When on-surface decomposition of Mo(N(CH3)2)4* to Mo(N(CH3)2)3* and N(CH3)2* on Mo(321) with an O coverage of 10.8 per nm² (surface cell area 1.67 nm²) is calculated with harmonic transition-state theory on optB88-vdW//rev-vdW-DF2 (remark: the same calculation in rev-vdW-DF2 missed its lab check on clean surfaces' barriers; the barrier may be far too high, as the path may not begin at the reactant's lowest pose; the layer rearranges into a higher form than its reference, and a lower one may exist; may be too fast, as any rise to the separated fragments isn't counted), the log10 of the unblocked reaction probability per gas-surface encounter at 300 °C (no blocking by the layer) is 0.0.